formula; symmetry; system; theory; remark; result; experiment
rhombohedral Al₂Fe₅; No. 166; -; PBEsol+SOC; -; calculated band gap 0.00 eV; -
Ta2WMo3; Amm2; -; rVV10; -; density of states within about 0.2 eV of the Fermi level 0.506 states/eV per atom; -
tetragonal BaCa₂PSb; No. 99; -; DFT-HSE06; -; "calculated smallest direct gap 2.338 eV; hole mass (harmonic mean over directions) 1.111 m_e"; -
MgPt2Zn3; P6/mmm; -; mBEEF; -; volume 15.8 Å³/atom; -
orthorhombic AsBaF; No. 63; -2% isotropic strain within the (001) plane; PET-MAD-S 1.6 (machine-learned potential); -; lowest optical phonon at the zone centre (negative if imaginary) 79.09 cm⁻¹; -
LiNbO3-type zinc tin trioxide; -; -; DD-r2SCANH; -; calculated smallest direct gap 4.132 eV; band gap 3.4 eV
LuInSe2; R3m; -; DFT-r2SCAN; -; volume 27.6 Å³/atom; -
rhombohedral GaTeY₂; No. 166; -; PET-MAD-S 1.6 (machine-learned potential); -; "shear modulus (Hill average) 22.22 GPa; Young's modulus (Hill average) 59.11 GPa; elastic constant C11 81.22 GPa; elastic constant C12 42.29 GPa; elastic constant C13 45.08 GPa; elastic constant C33 97.51 GPa"; -
hexagonal CoGeV; No. 194; -; DFT-PBEsol; doubtful: the average over energy may be far from the value at the Fermi level itself, and can even change the other way; density of states within about 0.2 eV of the Fermi level 1.032 states/eV per atom; -
NaBaSb; P4/nmm; -; DFT-PBEsol; -; "hole mass (harmonic mean over directions) 0.237 m_e; shear modulus (Hill average) 17.03 GPa; Young's modulus (Hill average) 42.51 GPa; elastic constant C11 55.95 GPa; elastic constant C12 14.33 GPa"; -
TaPt; Cmcm; -; TM; -; "density of states within about 0.2 eV of the Fermi level 0.924 states/eV per atom; mean Fermi velocity 3.536 10⁵ m/s"; -
rhombohedral MnVZr₂; No. 166; -; SevenNet-l3i5 (machine-learned potential); -; volume 17.9 Å³/atom; -